Simulation summary

Within r2SCAN meta-GGA, the point defect N(O) in hafnium oxide in Pbcn, No. 60 (1 out of 16) is found to have a total spin moment per cell of 1 Bohr magnetons and a maximum spin magnetic moment on a single atom of 0.693 Bohr magnetons.